Computed values

compound & space group & case & method & remark & result \\
\hline
rock salt GaN with O on 12.5% of the anion sites and compensating vacancies on 4.17% of the cation sites & - & stress-free, Ga46N42O6 cell & r2SCAN+rVV10 & not checked against measurements & a-axis lattice constant 4.216 Å \\
hydroxylated alpha-phase Al2O3 (0001) with 15.3 × 10¹⁴ bridging OH groups per cm² & - & O atom (in C9H21O3Ti; bonded to C and Ti; accepting an H bond from O; one of 3 alike) of the adsorbed product of the step O-H* + Ti(OiPr)4 → O-Ti(OiPr)3* + iPrOH, coverage 0.73 per nm² & PBEsol ΔSCF on r2SCAN+rVV10 geometries & not checked against measurements; the product may have lower forms & core-level O 1s binding-energy shift (relative to O bonded to C and Ti in gaseous Ti(OiPr)4) -1.64 eV \\
bixbyite indium sesquioxide & Ia-3, cubic & Cr(In) defect, on the In site with 6 O neighbours at a mean 2.19 Å, net spin 2 μB at charge +1 and 3 μB at charge 0, in a metastable form at charge 0 & r²SCAN & the host also self-traps holes; such energies were too low in their lab check & vertical emission energy for radiative capture of a hole by the defect in charge state 0 0.39 eV \\
free-standing (100) slab of tetragonal (P42/nmc) HfO2 with 8 cation layers & - & indexed on a 3.6 × 3.6 × 5.2 Å cell, in-plane lattice relaxed, with areas as cut, bare & LDA on r2SCAN+rVV10 geometries & not checked against measurements; the film left that phase as it relaxed, and what it became depends on the search & surface excess energy per unit area relative to the parent crystal, averaged over both sides 0.999 J/m²; relative energy ΔE referenced to monoclinic P21/c bulk 401.1 meV per cation; magnitude of the vacuum potential step across the slab 0.00 eV \\
antipolar orthorhombic Pbca HfO2 with an uncompensated oxygen-vacancy concentration of 4.69% of O sites & - & stress-free, Hf32O61 cell & r2SCAN+rVV10 & - & unit-cell volume per cation site 32.66 Å^3 \\
second intermediate state on the reaction path for Ga–P bond rupture by HBr in water-solvated GaCl2(H2O)-PH2 (cluster model for GaP) & - & 3 further explicit waters, etchant at 1 mol/L, its parts already together, a path on which the metal first binds the new group; at this point: with the bond whole and a new group other than water on the metal & ωB97M-V/SMD//B3LYP-D4 & - & Wiberg bond index (WBI) for the Ga-P bond to the departing group 0.51; partial charge on the central Ga from IAO population analysis 0.70 e; IAO-derived partial atomic charge on the P being displaced 0.27 e; Wiberg bond index of the newly formed Ga–Br bond 0.79 \\
bare (110) face of tungsten & - & reaction Hf(OtBu)4 → C16H35HfO4* + H* (by C-H scission; Hf(OtBu)4 = tetrakis(tert-butoxo)hafnium) at a full inhibitor layer of (dimethylamino)trimethylsilane (bound by SiMe3(NMe2) → SiC5H14N* + ½ H2; 2.0 per nm²), less one molecule per cell,, 1.48 nm² cell, gas at 10 Pa & transition-state theory on r2SCAN+rVV10 & not checked against measurements; assumes that the H is carried off; with estimated vibrations & log10 of net reaction events per site per second at 150 °C, disregarding competing reactions 2.7; log10 of net reaction events per site per second at 250 °C, disregarding competing reactions 0.8; log10 of net reaction events per site per second at 350 °C, disregarding competing reactions -0.5 \\
unsupported (110) slab of rutile TiO2 (space group P42/mnm) containing 4 cation layers & - & 2×1 cell, with 2 NH3 taken up on each face per 38 Å² cell & r2SCAN+rVV10 & not checked against measurements; these methods wrongly put other TiO2 phases below rutile & total energy referenced to the bulk P42/mnm rutile phase and isolated NH3 molecules (T = 0 K) 12.3 meV per cation \\
MoO2I2 adsorbed on Si-terminated hexagonal MoSi2(10-11) & - & - & r2SCAN+rVV10//rev-vdW-DF2 & the same calculation in rev-vdW-DF2 missed its lab check & surface binding energy of the adsorbate, Eb (negative if bound) -4.06 eV; formation energy referenced to solid Mo and gas-phase HI, H2O and H2 -4.47 eV \\
amorphous InGaZnO4 generated with a cooling rate of 3 K/ps & - & O atom (bonded to 1 In, 1 Ga and 2 Zn; 3.02 Å from the defect) at interstitial H (charge -1; as H on metal; nearest metals Zn at 1.6 Å, Ga at 2.0 Å, Zn at 2.2 Å, Zn at 2.8 Å and Ga at 2.9 Å) & r²SCAN & not checked against measurements; a learned potential made the glass; usually not the lowest form at this charge; without the cell's charged background, about 0.2 eV higher per unit of positive charge; with the core hole its sign may differ & initial-state contribution to the O 1s binding energy shift from the average over O atoms in the defect-free film 0.14 eV; initial-state ΔBE(O 1s) vs. the same atom without the defect 0.12 eV \\
the Σ13 (320)[001] symmetric tilt grain boundary in β-Sn & - & - & r²SCAN & this method missed its lab check; r2SCAN puts another bulk phase lower; may depend on the cell's size & specific grain boundary energy 0.298 J/m²; ΔV/A 0.08 Å \\
Ge dangling bond (backed by two Ge and one Si) with added H near the interface of SiO2 on relaxed Si0.25Ge0.75(001) & - & 0.5 Å into the Si0.25Ge0.75 from interface 2 & r²SCAN & one site in one model; a lower structure may be missing; the same calculation in HSE06 missed its lab check & binding energy (positive if bound) relative to interstitial H 8.6 Å into the Si0.25Ge0.75 (Fermi level at the VBM of Si0.25Ge0.75) 2.05 eV; binding energy (positive if bound) relative to interstitial H 8.6 Å into the Si0.25Ge0.75 (Fermi level at mid-gap of Si0.25Ge0.75) 1.91 eV; binding energy (positive if bound) relative to interstitial H 8.6 Å into the Si0.25Ge0.75 (Fermi level at the CBM of Si0.25Ge0.75) 1.44 eV \\